We ran LDA on Ba2Au [I4/mmm, #139] and found that its electronic density of states near the Fermi level (within about 0.2 eV) is 0.912 states/eV per atom and its average electron speed at the Fermi level is 4.036 10⁵ m/s. When Te [Pm-3m, #221] (external pressure of 4.5 GPa) is calculated with MS-PBEl, the electronic density of states near the Fermi level (within about 0.2 eV) is 0.510 states/eV per atom, the average electron speed at the Fermi level is 16.82 10⁵ m/s, the Drude plasma energy ħω_p averaged over directions is 11.42 eV and the ρ × λ (directional average) is 6.375 10⁻¹⁶ Ω m². When NbCu2 [I4/mmm] is calculated with BEEF-vdW, the electronic density of states near the Fermi level (within about 0.2 eV) is 0.737 states/eV per atom, the average electron speed at the Fermi level is 5.464 10⁵ m/s, the Drude plasma energy ħω_p averaged over directions is 6.775 eV, the in-plane Drude plasma frequency is 7.329 eV, the free-carrier plasma energy in the c direction is 5.502 eV and the ρ × λ (directional average) is 6.392 10⁻¹⁶ Ω m². When BaCdAl2Si [Imm2] is calculated with HSE06, the electronic density of states near the Fermi level (within about 0.2 eV) is 0.201 states/eV per atom.